Calculated properties

Q: What does WC give for Ga4AlN2As3 (R3m)?
A: The average DOS within approximately ±0.2 eV of the Fermi level is 0.063 states/eV per atom.

Task: estimate the r²SCAN+rVV10 result for SbGaTe$_3$ (P2$_1$/m).
Answer: formation energy per atom -0.2 eV per atom

Q: What does HISS give for Au$_3$NbS$_3$Te (R3m)?
A: The B$_0$ is 34 GPa.

Task: estimate the PET-OMat-S (machine-learned potential) result for Sr4Au2N (I4/mmm).
Answer: single-crystal elastic constant C44 11.63 GPa, Voigt-Reuss-Hill Poisson ratio ν$_{VRH}$ 0.306, v$_L$ (polycrystal) 3.104 km/s, transverse sound velocity v$_t$ of the polycrystalline aggregate 1.642 km/s and Debye temperature (elastic) 175.5 K

Q: What does DSH give for CaHfN$_2$ (P4/nmm)?
A: The theoretical band gap is 3.2 eV.

Q: What does DFT-r2SCAN give for K2ScTlI6 (R3) (remark: without LO-TO splitting)?
A: The highest Γ-point phonon frequency is 188 cm⁻¹.

Task: estimate the DFT-PBEsol result for CaLa$_2$Se$_3$ (P$\bar{3}$m1).
Answer: atomic volume 27 Å³ per atom

Q: What does DFT-HSE06 give for Sc2InGaO6 (P-3m1) (at 6 GPa)?
A: The theoretical band gap is 4.0 eV.

Q: What does DFT (LDA) give for Ga$_4$SnAs$_2$Se (I$\bar{4}$2m) (remark: without LO-TO splitting)?
A: The highest Γ-point phonon frequency is 263 cm⁻¹.

Q: What does DFT-HSE06 give for K$_3$CrMo$_2$O$_6$ (C2/m) (remark: not the ground state; doubtful: the cell isn't fully relaxed)?
A: The magnetic moment is 0.1 μB per atom.

Q: What does DFT-r2SCAN give for In$_5$P$_4$Sb (R3m)?
A: The atomic volume is 28 Å³ per atom.

Task: estimate the PBEsol+SOC result for GaAl$_4$P$_5$ (I$\bar{4}$) (+1% equibiaxial strain in (110)).
Answer: theoretical band gap 1.4 eV

Task: estimate the DFT (LDA) result for CdSn$_2$As$_2$ (R$\bar{3}$m).
Answer: single-crystal elastic constant C33 87.98 GPa, single-crystal elastic constant C44 22.66 GPa, Voigt-Reuss-Hill Poisson ratio ν$_{VRH}$ 0.302, v$_L$ (polycrystal) 3.716 km/s, transverse sound velocity v$_t$ of the polycrystalline aggregate 1.977 km/s and Debye temperature (elastic) 230.0 K

Q: What does DFT-PBEsol give for TiCoGe (P$\bar{6}$2m) (+3.6% equibiaxial strain in (0001)) (remark: without LO-TO splitting)?
A: The highest Γ-point phonon frequency is 305 cm⁻¹.

Task: estimate the mBEEF result for Ra3Sr3Se2O4 (P-1).
Answer: theoretical lowest direct band-gap energy E$_{dir}$ 2.625 eV

Q: What does PET-MAD-S 1.6 (machine-learned potential) give for Ga$_3$AlP$_2$Sb$_2$ (P3m1)?
A: The B$_0$ is 62 GPa.

Task: estimate the SOGGA result for InGa$_3$P$_2$Sb$_2$ (R3m) ([11$\bar{2}$0], [1$\bar{1}$00] shear strain component = +1.5%).
Answer: lowest ω$_{opt}$(Γ) (< 0 if imaginary) 24.75 cm⁻¹

Q: What does WC give for BaMgZnAl (F$\bar{4}$3m) (under 1.5 GPa pressure)?
A: The atomic volume is 24 Å³ per atom.

Task: estimate the DFT (LDA) result for YTlSSe (P$\bar{6}$m2).
Answer: formation energy per atom -1.5 eV per atom

Task: estimate the PET-MAD-S 1.6 (machine-learned potential) result for MgYAu$_2$Cd$_2$ (P$\bar{3}$m1) (+1.5% equibiaxial strain in (0001)).
Answer: atomic volume 21 Å³ per atom

Q: What does MACE-MPA-0 (machine-learned potential) give for FeBi$_2$ (Pnnm) (remark: doubtful: it relaxed to a cell whose proportions differ from the given one's by over 8%)?
A: The atomic volume is 24 Å³ per atom.

Q: What does SevenNet-l3i5+D3(BJ) (machine-learned potential) give for Sn$_4$TiS$_4$Se$_6$ (P3m1) (+0.75% equibiaxial strain in (0001))?
A: The lowest ω$_{opt}$(Γ) (< 0 if imaginary) is 13.95 cm⁻¹.

Q: What does vdW-DF3-opt1 give for Sc$_5$GaN$_6$ (Pmmm)?
A: The atomic volume is 11 Å³ per atom.

Q: What does SevenNet-l3i5 (machine-learned potential) give for Sr$_4$CdCuP$_2$As$_2$ (Pm) (remark: without LO-TO splitting)?
A: The highest Γ-point phonon frequency is 342 cm⁻¹.